Calculated properties

1T-HfS2 [P-3m1], In on Hf's site
functional: r2SCAN+rVV10
In–S nearest-neighbour bond length for charge -1: 2.61 Å
off-center displacement of In (charge state -1): 0.00 Å

3R-molybdenum disulfide, In replacing Mo
functional: DD-RSH-CAM
In–S nearest-neighbour bond length for charge -3: 2.54 Å
off-center displacement of In (charge state -3): 0.03 Å

cubic cadmium sulfide [F-43m], In replacing Cd
functional: DD-RSH-CAM
In–S nearest-neighbour bond length for charge +1: 2.50 Å
off-center displacement of In (charge state +1): 0.00 Å

tungstenite (tungsten disulfide) [P6_3/mmc], In replacing W
functional: DD-RSH-CAM
In–S nearest-neighbour bond length for charge 0: 2.55 Å
off-center displacement of In (charge state 0): 0.05 Å
In–S nearest-neighbour bond length for charge -1: 2.53 Å
off-center displacement of In (charge state -1): 0.05 Å